Computed values

compound	symmetry	system	functional	remark	result
Ni3GeSe4	Pmm2	-	PBEsol+DMFT	-	maximum long-time d-shell magnetic moment in the paramagnetic phase 0.285 μB; largest instantaneous d-shell magnetic moment 1.067 μB; quasiparticle mass enhancement 1.789
PtNbS3Se	P3m1, #156	-	PBEsol+DMFT	-	maximum long-time d-shell magnetic moment in the paramagnetic phase 0.212 μB; largest instantaneous d-shell magnetic moment 1.696 μB; quasiparticle mass enhancement 1.143
Mn2HfBa3O9	P-3m1, #164	+3% shear strain between [0001] and [11-20]	PBEsol+DMFT	-	maximum long-time d-shell magnetic moment in the paramagnetic phase 2.980 μB; largest instantaneous d-shell magnetic moment 3.181 μB
NiCoFeMn	R3m, #160	+3% biaxial strain in the (0001) plane	PBEsol+DMFT	-	maximum long-time d-shell magnetic moment in the paramagnetic phase 1.771 μB; largest instantaneous d-shell magnetic moment 2.631 μB; quasiparticle mass enhancement 3.083
ZnWV	P3m1, #156	-2% biaxial strain in the (11-20) plane	PBEsol+DMFT	-	maximum long-time d-shell magnetic moment in the paramagnetic phase 0.222 μB; largest instantaneous d-shell magnetic moment 1.869 μB; quasiparticle mass enhancement 1.177
Bi2CoZr3Hf3	P-62m, #189	-0.5% biaxial strain in the (0001) plane	PBEsol+DMFT	-	maximum long-time d-shell magnetic moment in the paramagnetic phase 0.140 μB; largest instantaneous d-shell magnetic moment 1.452 μB; quasiparticle mass enhancement 1.056
W2Ir3Co3	P-6m2	-	PBEsol+DMFT	-	maximum long-time d-shell magnetic moment in the paramagnetic phase 0.323 μB; largest instantaneous d-shell magnetic moment 1.492 μB; quasiparticle mass enhancement 1.441
FeRuSr2O6	C2/m, #12	-1% uniaxial strain along [100]	PBEsol+DMFT	-	maximum long-time d-shell magnetic moment in the paramagnetic phase 4.592 μB; largest instantaneous d-shell magnetic moment 4.632 μB
Ni5Co2Fe5	C2/m, #12	+3.38% shear strain between [010] and [001]	PBEsol+DMFT	-	maximum long-time d-shell magnetic moment in the paramagnetic phase 2.253 μB; largest instantaneous d-shell magnetic moment 2.594 μB
CuCo	P-3m1, #164	at 10 GPa	PBEsol+DMFT	-	maximum long-time d-shell magnetic moment in the paramagnetic phase 0.704 μB; largest instantaneous d-shell magnetic moment 1.583 μB; quasiparticle mass enhancement 2.019
spinel nickel orthogermanate	-	+3% uniaxial strain along [110]	PBEsol+DMFT	-	maximum long-time d-shell magnetic moment in the paramagnetic phase 1.878 μB; largest instantaneous d-shell magnetic moment 1.911 μB
NiCo2FeMn	Fmm2, #42	-	PBEsol+DMFT	-	maximum long-time d-shell magnetic moment in the paramagnetic phase 1.730 μB; largest instantaneous d-shell magnetic moment 2.569 μB
IrMo2O6	P-3m1, #164	at 2.5 GPa	PBEsol+DMFT	not the ground state	maximum long-time d-shell magnetic moment in the paramagnetic phase 1.844 μB; largest instantaneous d-shell magnetic moment 2.180 μB
NiFeSi	P63/mmc, #194	-	PBEsol+DMFT	-	maximum long-time d-shell magnetic moment in the paramagnetic phase 1.140 μB; largest instantaneous d-shell magnetic moment 1.989 μB; quasiparticle mass enhancement 2.379
CoMn7	I4/mmm, #139	-	PBEsol+DMFT	-	maximum long-time d-shell magnetic moment in the paramagnetic phase 0.806 μB; largest instantaneous d-shell magnetic moment 2.185 μB; quasiparticle mass enhancement 1.855
IrRuO4	Cmmm, #65	+3% uniaxial strain along [010]	PBEsol+DMFT	-	maximum long-time d-shell magnetic moment in the paramagnetic phase 0.418 μB; largest instantaneous d-shell magnetic moment 1.530 μB; quasiparticle mass enhancement 1.301